Within HSE06, vanadium replacing silicon in Ba₂O₈Si₃ (space group #14) (4e Wyckoff site, (x, y, z) = (0.15, 0.18, 0.39)) is found to have a transition level ε(+1/0) measured from the VBM of 2.79 eV, a transition level ε(+1/0) measured down from the CBM of 3.51 eV, a transition level ε(0/−1) measured from the VBM of 4.54 eV and a transition level ε(0/−1) measured down from the CBM of 1.76 eV.